Computed values

Q: What does PBEsol ΔSCF on r2SCAN geometries give for a Ti atom (bonded to 1 O at 1.96 Å and 5 N at 2.07 to 2.16 Å; 2.0 Å from the defect's centre; in the electrode's outer plane) at an O vacancy (2.0 Å into the monoclinic HfO2(010) from the electrode's outer plane) in a stack of monoclinic HfO2(010) sandwiched between TiN(001) electrodes with an excess of 3.7 O atoms/nm² (remark: atoms' shifts narrowly missed their lab check; one small model of the interface; includes a wider rearrangement of the stack; atoms move off their sites; the defect has rebonded away from its first site)?
A: The ΔBE (Ti 2p, same atom, with defect minus without) is -0.18 eV, the initial-state part of the defect-induced Ti 2p BE shift (same atom, with vs. without the defect) is -0.23 eV and the final-state contribution to the Ti 2p core-level shift relative to the same atom without the defect is 0.05 eV.

Task: estimate the RPBE + Boltzmann transport result for AuCu3-type LuGa3 (remark: the same calculation in r2SCAN missed its lab check).
Answer: electron mean free path at 295 K, ρλ/ρ_ph 6.67 nm and current-weighted mean electron scattering length λ_mfp at 295 K 7.38 nm